DFT results

| crystal | symmetry | method | result |
|---|---|---|---|
| Y2RuGa3 | R-3m | r²SCAN | C$_{11}$ 171 GPa; C$_{12}$ 73.3 GPa; C$_{13}$ 72.9 GPa; C$_{33}$ 202 GPa; C$_{44}$ 74.8 GPa; C$_{14}$ 3.5 GPa |
| KAgF5 | C2/m | r²SCAN | C$_{46}$ -2.1 GPa |
| V2B | I4/mcm | r²SCAN | C$_{11}$ 521 GPa; C$_{12}$ 94.5 GPa; C$_{13}$ 153 GPa; C$_{33}$ 457 GPa; C$_{44}$ 235 GPa; C$_{66}$ 215 GPa |
| CsTmCdTe$_3$ | Cmcm | r2SCAN+rVV10 | C$_{44}$ 9.7 GPa; C$_{55}$ 18.7 GPa; C$_{66}$ 14.8 GPa |
| BaLa$_5$Te$_6$ | C2/m | r2SCAN+rVV10 | C$_{11}$ 88.1 GPa; C$_{12}$ 29.3 GPa; C$_{13}$ 47.5 GPa; C$_{22}$ 89.5 GPa; C$_{23}$ 47.2 GPa; C$_{33}$ 70.8 GPa |
| TaNb$_2$Mo | F$\bar{4}$3m | r²SCAN | C$_{11}$ 303 GPa; C$_{12}$ 157 GPa; C$_{44}$ 23.8 GPa |
| Ti$_6$Ir$_5$Pd | C2/m | r²SCAN | C$_{11}$ 375 GPa; C$_{12}$ 142 GPa; C$_{13}$ 176 GPa; C$_{22}$ 356 GPa; C$_{23}$ 166 GPa; C$_{33}$ 350 GPa |
| BaGe(AsO4)2 | C2/m | r²SCAN | C$_{44}$ 42.8 GPa; C$_{55}$ 43.3 GPa; C$_{66}$ 48.7 GPa; C$_{15}$ -19.9 GPa; C$_{25}$ -13.2 GPa; C$_{35}$ -17.8 GPa |